DFT results

According to HSE06, Ra2SrCd6As6 [P-31m] has a V/N of 27.9 A^3/atom. At the PBEsol level, Ge substituting for Sb in CuSbF6 [Fm-3m] (1 in 4) shows an energy of substitution of -0.36 eV. According to r2SCAN, a Nb(Ti) center (next to 2 Al, 12 Co and 2 Ti) in Ti2TaCo8Al [#25] (1 in 4) (remark: doubtful) has a N(E) within ~0.4 eV of EF of 0.994 states/eV per atom, a DOS spin polarization near EF of -23.01 %, a net spin magnetisation per cell of 17.88 μB and a largest single-site spin moment (m_max) of 1.467 μB. At the PBEsol level, a neutral Br(Hg) center in HgPb2Br4 [#12] (35-atom cell, from the pure elements) shows a formation energy E_f of -0.02 eV. According to HSE06, MgScGa [F-43m] has a calculated lowest direct bandgap of 0.584 eV. At the AM05 level, a Sb(Te) center (site 4 of 6) in Cd6HgSeTe6 [#160] (1 in 18) (remark: doubtful: it includes the strain energy of another functional's geometry) shows an energy of substitution of 1.08 eV. According to PBEsol, La3Ga2Ge4 [C2/m] has a formation energy of -0.76 eV per atom. At the r²SCAN+D3(BJ) level, Sr2Zr3O8 [#12] shows a reciprocal of the direction-averaged inverse hole effective mass of 2.223 m0. At the PBEsol level, La2Pt3HfGe4 [#115] shows a N(E) within ~0.4 eV of EF of 0.386 states/eV per atom. According to r2SCAN, a neutral Vac(Mn) center in Ba2UMnO6 [#225] (40-atom cell, from the pure elements) has a formation energy E_f of 3.24 eV. At the HSE06 level, a neutral Vac(Co) center (site 3 of 3) in Y2FeCo3Si4 [#115] (40-atom cell, from the pure elements) (remark: doubtful: it includes the strain energy of another functional's geometry) shows a formation energy E_f of 1.70 eV. According to N12, a Fe(Ru) center in RuCo2Ni [#187] (1 in 9) (remark: doubtful: it includes the strain energy of another functional's geometry) has an energy of substitution of -0.33 eV. According to r²SCANh, Hg substituting for In in Ba2InSbO6 [Fm-3m] (1 in 4) has a largest single-site spin moment (m_max) of 0.166 μB. According to r2SCAN, D019 trinickel aluminide (remark: doubtful: it includes the strain energy of another functional's geometry) has a formation energy of -0.42 eV per atom. Experiment gives Ni3Al (L1_2, Pm-3m) a formation enthalpy of -37.5 kcal/mol. According to r²SCAN+rVV10, the (11-20) surface of Zr2C [R-3m] (5.0 Å film) has a calculated band-gap energy of 0.00 eV. At the PBEsol level, a neutral Vac(Rb) center in Rb2ThCl2I4 [#12] (36-atom cell, from the pure elements) shows a formation energy E_f of 4.18 eV. At the r²SCAN-L level, a neutral Vac(Cd) center in ordered Cd0.25Zn0.75Te [#115] (32-atom cell) shows a calculated widest band gap in the vicinity of the Fermi level of 1.444 eV and a calculated gap between the highest occupied and lowest unoccupied levels of 0.000 eV. At the PET-OMat-S (machine-learned potential) level, a W(Mo) center (site 1 of 3) in TiMo3Al12 [#8] (1 in 6) shows an energy of substitution of 0.56 eV. At the PET-OMAD-S (machine-learned potential) level, the (010) surface of Mg2LaPt [Cmcm] (5.2 Å film) shows a surface formation energy of 0.80 J/m^2. According to r²SCAN+D3(BJ), a Se(Ru) center in RuO2 (ruthenia) [#205] (12.5% Se) has a N(E) within ~0.4 eV of EF of 0.516 states/eV per atom. According to rev-vdW-DF2, Hf4MoPd3 [#123] has a N(E) within ~0.4 eV of EF of 0.860 states/eV per atom. At the MACE-MPA-0 (machine-learned potential) level, Cu4SiGeS6 [P1] shows a B0 of 72 GPa. According to PBEsol, BaMg2Au [#160] has a B0 of 32 GPa. At the PBEsol level, a Cr(Fe) center in Ba3Fe2SnO9 [#123] (1 in 4) (remark: doubtful) shows a N(E) within ~0.4 eV of EF of 0.219 states/eV per atom, a DOS spin polarization near EF of -43.95 %, a net spin magnetisation per cell of 10.36 μB and a largest single-site spin moment (m_max) of 3.363 μB. According to LDA, a (010) surface slab of TiSi (titanium monosilicide) (about 8 Å thick) has a N(E) within ~0.2 eV of EF of 0.868 states/eV per atom. At the WC level, Rb2TeAt6 [I4/m] (remark: doubtful: it includes the strain energy of another functional's geometry) shows a formation energy of -0.80 eV per atom. At the PBEsol level, a neutral Vac(Ga) center in Hf2GaN [#160] (28-atom cell) shows a N(E) within ~0.4 eV of EF of 0.437 states/eV per atom. According to r2SCAN, the Rh8Al (110) surface [#139] (5.7 Å film) has a surface formation energy of 2.36 J/m^2. At the r²SCAN+SOC level, the AgAl3 (100) surface [#129] (12.9 Å film) (remark: doubtful: it includes the strain energy of another functional's geometry) shows a surface formation energy of 0.98 J/m^2. At the PBEsol level, ZrPdSb [#62] shows a N(E) within ~0.4 eV of EF of 0.499 states/eV per atom. At the LDA level, the CeCuOTe (100) surface [#129] (8.1 Å film) (remark: doubtful: it includes the strain energy of another functional's geometry) shows a surface formation energy of 0.81 J/m^2. According to WC, Cd6S5Te [#5] (remark: doubtful: it includes the strain energy of another functional's geometry) has a formation energy of -0.58 eV per atom.